- diamond cubic Si (space group Fd3̄m, #227), boron-manganese pair (B_Si–Mnᵢ), charge +1, spin 5/2, about C3v symmetry, nucleus: Si with 1 B at 2.09 Å and 3 Si at 2.39 Å, 4.3 Å from the atom with the most spin: DD-PBE0 on HSE06 geometries net spin on the atom (in its Voronoi cell) 0.018 electrons
- 4H-SiC (space group P6₃mc, #186), copper incorporated on the silicon sublattice, 4H polytype, charge +1, spin 1, on the hexagonal site of Si, about C1 symmetry, nucleus: Si with 4 C at 1.88 to 1.89 Å, 1.88 Å from the atom with the most spin: DD-PBE0 on HSE06 geometries net spin on the atom (in its Voronoi cell) 0.007 electrons
- beta-Si₃N₄, manganese incorporated on the silicon sublattice, charge +1, spin 1, about Cs symmetry, nucleus: Mn with 4 N at 1.74 to 1.78 Å, part of the defect and with the most spin: DD-PBE0 on HSE06 geometries net spin on the atom (in its Voronoi cell) 2.018 electrons
- quartz (SiO₂) (space group P3₂21, #154), vacancy-hydrogen pair (V_Si–Hᵢ), charge +1, spin 1, about C1 symmetry, nucleus: Si with 4 O at 1.58 to 1.69 Å, 3.9 Å from the atom with the most spin: hybrid DFT (HSE06) net spin on the atom (in its Voronoi cell) 0.000 electrons
- monoclinic ZrO₂ (space group P2₁/c, #14), tin incorporated on the zirconium sublattice, charge +1, spin 1/2, about C1 symmetry, nucleus: Sn with 7 O at 2.03 to 2.41 Å, part of the defect, 2.17 Å from the atom with the most spin: PBEsol on HSE06 geometries net spin on the atom (in its Voronoi cell) -0.005 electrons
- monoclinic HfO₂, carbon-silicon pair (C_O–Si_Hf), charge +3, spin 1/2, on the O site with 3 Hf at a mean 2.08 Å, about C1 symmetry, nucleus: Si with 4 O at 1.71 to 1.83 Å and 1 C at 1.84 Å, part of the defect, 1.84 Å from the atom with the most spin: DD-PBE0 on HSE06 geometries net spin on the atom (in its Voronoi cell) 0.025 electrons
- α-GaN, iron-hydrogen pair (Fe_Ga–Hᵢ), charge +1, spin 5/2, about C3v symmetry, nucleus: Fe with 4 N at 1.91 to 2.21 Å, 1 H at 2.04 Å and 3 Ga at 2.65 Å, part of the defect and with the most spin: r²SCAN on HSE06 geometries net spin on the atom (in its Voronoi cell) 3.835 electrons